Simulation summary

the TlHfSe2Cl(001) surface [P2_1/m, #11] (8.5 Å film) was studied in N12, where its ionization energy equals 5.51 eV.